Simulation summary

When amorphous SiO2/largely crystalline HfO2 with a mixed oxide layer of 75% B and 25% Li is calculated with r2SCAN with HSE06's opening (remark: a learned potential made the glass), the calculated band gap of the slab is 4.872 eV.
When amorphous SiO2/largely crystalline HfO2 with a mixed oxide layer of 50% Li and 50% Sr is calculated with r2SCAN with HSE06's opening (remark: a learned potential made the glass), the calculated band gap of the slab is 4.855 eV.
When amorphous SiO2/largely crystalline HfO2 with a mixed oxide layer of 50% Mo and 50% Pm is calculated with r2SCAN with HSE06's opening (remark: a learned potential made the glass; 4f levels left out), the calculated band gap of the slab is 3.430 eV.